Computed values

| formula | symmetry | method | result |
|---|---|---|---|
| C$_{8}$H$_{4}$Cu$_{2}$IN$_{5}$ | C2/c | r2SCAN+rVV10 | electrons per atom (filled shells, H 1s) 0.7; band centre from the valence band top (filled shells, H 1s) -7.13 eV; electrons per atom (filled shells, I 5p) 5.5; band centre from the valence band top (filled shells, I 5p) -2.69 eV |
| Sr$_{2}$AuSi$_{3}$ | Fmmm | r2SCAN meta-GGA | electrons per atom (filled shells, Au 5d) 9.7; band centre from the Fermi level (filled shells, Au 5d) -5.41 eV; electrons per atom (filled shells, Si 3p) 3.4; band centre from the Fermi level (filled shells, Si 3p) -3.04 eV |
| NH4I | P4/nmm | r2SCAN+rVV10 | electrons per atom (filled shells, N 2p) 4.2; band centre from the valence band top (filled shells, N 2p) -8.58 eV; electrons per atom (filled shells, H 1s) 0.5; band centre from the valence band top (filled shells, H 1s) -8.58 eV; electrons per atom (filled shells, I 5p) 5.7; band centre from the valence band top (filled shells, I 5p) -0.93 eV |
| Y$_{4}$InAlO | Cmcm | r2SCAN meta-GGA | electrons per atom (filled shells, Y 4d) 1.8; band centre from the Fermi level (filled shells, Y 4d) -2.10 eV; electrons per atom (filled shells, In 5s) 1.2; band centre from the Fermi level (filled shells, In 5s) -5.70 eV; electrons per atom (filled shells, In 5p) 2.7; band centre from the Fermi level (filled shells, In 5p) -1.50 eV |